Compound, Space group, Case, Functional, Remark, Result
orthorhombic Pt3Ti3Ta2, "Cmmm, #65", -, r²SCAN, -, formation enthalpy -0.65 eV/atom
monoclinic PdFeSb4(001) slab, "P21/c, #14", 12.8 Å film, LDA, -, E_vac − EF 4.32 eV
monoclinic Zr5S2Se8, "C2/m, #12", "neutral Se vacancy defect (site 4 of 4), 30-atom cell", r2SCAN+D3(BJ), "doubtful: the moment doesn't fit the electron count, so bands are partly filled on this k-mesh", net spin magnetisation per cell 1.108 μB; largest local spin magnetic moment μ_spin 0.288 μB
rhombohedral Li2TeI6, "R-3, #148", "two-dimensional (2D) nanosheet, 1 layer", rVV10, -, ionisation energy 6.46 eV
hexagonal In3AgRh2La3, "P-62m, #189", -, SG4, -, N(E) within ~0.2 eV of EF 0.720 states/eV per atom
rhombohedral ZrLa6O12, "R-3, #148", "neutral antisite Zr on the La sublattice, 38-atom cell", HSE06, -, N(E) within ~0.4 eV of EF 0.765 states/eV per atom
C15 Co2Nb, -, "Ga atom occupying a Co lattice site, 1 in 16", r²SCAN, -, N(E) within ~0.4 eV of EF 1.362 states/eV per atom
monoclinic Al2Cu4Sr3, "C2/m, #12", -, r²SCAN, -, minimum nearest-neighbour distance 2.469 Å
kesterite ZnCu2GeS4, "I-4, #82", "Si atom occupying a Zn lattice site, 1 in 5", r²SCAN, -, cell parameter a 5.321 Å; unit cell dimension c 10.62 Å; average distance from the impurity site to the 4 nearest atoms 2.159 Å; atomic volume change ΔΩ/Ω0 1.472 %
monoclinic AlCuAg(100) slab, "P21/m, #11", 8.2 Å film, SOGGA, -, N(E) within ~0.2 eV of EF 0.317 states/eV per atom
tetragonal Ru5ZrSc4(110) slab, "P4/mmm, #123", 4.5 Å film, r²SCAN, -, N(E) within ~0.2 eV of EF 0.938 states/eV per atom
B20 NiSi, P213, "(001) surface, 8.9 Å film", LDA, doubtful: it includes the strain energy of another functional's geometry, surface energy γ 1.24 J m-2
cubic Fe9Mn7, "Pm-3m, #221", "Re atom occupying a Mn lattice site (site 3 of 3), 1 in 14", TASK, doubtful, N(E) within ~0.4 eV of EF 1.053 states/eV per atom; spin polarization around the Fermi energy -35.72 %; net spin magnetisation per cell 86.68 μB; largest local spin magnetic moment μ_spin 3.256 μB
hexagonal PdNbSi(10-10) slab, "P-62m, #189", 14.8 Å film, r²SCAN, -, E_vac − EF 4.38 eV
Al4CoIr5, -, "(110)-oriented film, about 8 Å thick", HISS, -, N(E) within ~0.2 eV of EF 0.262 states/eV per atom; spin polarization around the Fermi energy 12.58 %; largest local spin magnetic moment μ_spin 2.572 μB
tetragonal RuZr4(110) slab, "I4/m, #87", 11.0 Å film, r²SCAN, -, mean nearest-neighbour distance 2.774 Å; height difference between the highest and lowest nuclei in the film 9.326 Å; minimum nearest-neighbour distance 2.633 Å